First-principles data

With rev-vdW-DF2, we obtain for trigonal ordered W₀.₅Mo₀.₅Se₀.₂₅Te₁.₇₅ in P3m1, No. 156 (-3% (0001) biaxial strain, out-of-plane dimension fixed) (remark: doubtful) a directionally averaged hole effective mass (harmonic mean) of 0.728 m_e and a strain-induced change in total energy of 25.01 meV/atom.